DFT results

Formula  Symmetry  Case  Functional  Computed widest gap near the Fermi level [eV]  Computed gap between filled and empty levels [eV]  experiment
B-type Sc2O3  C2/m  V substituting for Sc (site 3 of 3), 1 in 12  WC  2.187  0.206  undoped Sc2O3 (cubic, Ia-3): band gap 6.0 eV
stannite-type Cu₂HgSiTe₄  -  -  CAM-B3LYP  3.392  3.392  -